Computed values

SrTiO3 (I4/mcm), Pd migration by the interstitial mechanism, tetragonal, charge +2 by HSE06 hybrid DFT => 3D migration barrier 3.10 eV
vaesite (NiS2), S diffusion via vacancies, path: the easiest by HSE06 on a learned potential's paths => migration barrier 2.27 eV